Calculated properties

compound; symmetry; case; method; nearest-neighbour Cd–S distance, charge state 0 [angstrom]; Cd dopant offset from the lattice site at q = 0 [angstrom]
ordered GeSe₀.₂₅S₀.₇₅; P-1; Cd-on-Ge substitution (Cd_Ge), ordered-alloy cell, site 2i, S coordination number 3, mean interatomic distance to these S atoms 2.44 Å; r2SCAN+rVV10; 2.58; 0.34